DFT results

* HfO2 (P42/nmc), (100) surface, 9.0 Å film: r2SCAN meta-GGA (remark: doubtful: it includes the strain energy of another functional's geometry) E_surf 1.7 J m⁻²
* CuRu (P4/mmm): PET-OMat-S (machine-learned potential) atomic volume 13 Å^3/atom